Task: estimate the r2SCAN with HSE06's shift result for amorphous Sb–Te (35 at.% Sb and 65 at.% Te) (remark: a learned potential made the glass).
Answer: index of refraction at 1550 nm 5.043